transition-state theory on r2SCAN+rVV10 gives the reaction O-H* + HfCp(OMe)3 → O-Hf(C5H5)(OMe)2* + MeOH (HfCp(OMe)3 = (cyclopentadienyl)trimethoxohafnium) at a full inhibitor layer of aniline (bound by aniline + OH* → C6H6N* + H2O; 4.2 per nm²), less one molecule per cell, on amorphous HfO2 surface with an OH density of 6.7 nm⁻² (1.19 nm² cell, gas at 10 Pa) (remark: not checked against measurements; one patch of a glass that a learned potential made; with estimated vibrations) an E_a,des of the gaseous product at 250 °C (Arrhenius) of 0.57 eV, a log10 of the frequency factor for desorption of the gaseous product in s⁻¹ at 250 °C of 17.0 and a log10(k_des/s⁻¹) of the gaseous product at 250 °C of 11.5.
transition-state theory on r2SCAN+rVV10 predicts that the reaction MoH(C5H5)2* + H2 → MoH2(C5H5)2* + H* (with that H on an atom that held the fragment, and then MoC10H12 leaves to the gas) on a-SiO2 (4.1 OH/nm²) bearing O-MoH(C5H5)2* formed by O-H* + Cp2MoH2 → O-MoH(C5H5)2* + H2 (1.45 nm² cell, gas at 10 Pa) (remark: not checked against measurements; one patch of a glass that a learned potential made; the precursor's own reaction is doubtful; the slab has a lower form) has an E_a,des of the gaseous product at 250 °C (Arrhenius) of 1.09 eV, a log10 of the frequency factor for desorption of the gaseous product in s⁻¹ at 250 °C of 18.6 and a log10(k_des/s⁻¹) of the gaseous product at 250 °C of 8.1.